| formula | space group | theory | volume [A^3/atom] |
|---|---|---|---|
| Pt6InSb | P4/mmm | GGA-PBE | 16.8 |